The point defect O_C in 4H-carborundum (P6_3mc, hexagonal) (4H host, defect with net charge +2 on the hexagonal carbon lattice site) was studied in r²SCAN, where its O–Si interatomic distance (3 closest Si neighbours) equals 2.00 Å, its O–Si bond-stretching stiffness for each of the 3 Si atoms closest to O equals -2.3 eV/Å², its O–Si distance (4th nearest Si atom) equals 2.04 Å and its k_stretch(O–Si) for the 4th nearest Si equals -2.8 eV/Å².